Computed values

r²SCAN predicts that K migration by the interstitial mechanism in GaN [P63mc] (wurtzite, charge +1) has a migration barrier within the (0 0 1) plane of 0.48 eV and an upper bound on the 3D migration barrier of 1.64 eV.